- dried amorphous SiO2 surface with strained, exposed Si and a free OH density of 1.4 nm⁻², surface O atom (bonded to 2 Si, and to Mo of the adsorbate; 0.8 Å below the adsorbate-free surface's top heavy atom; one of 2 alike) beside reacted Mo(NMe2)4 (split into C6H18MoN3 (on O) and C2H6N (on Si)), at a coverage of 0.69/nm²: r²SCAN ΔSCF on r²SCAN+rVV10 geometries (remark: its lab check passed, but had no case like this; one small patch, and a learned potential made the glass; the surface is metastable, as it has a lower form; other products may be lower; less sure, as electrons probably drifted into a level that the hole pulls down) core-level O 1s binding energy (from the vacuum level of the adsorbate-free surface, calibrated to one measured line) 537.75 eV, core-level O 1s binding-energy shift (relative to the substrate's own line) -0.42 eV, final-state (screening) part of the O 1s shift (relative to the substrate's own line) -0.77 eV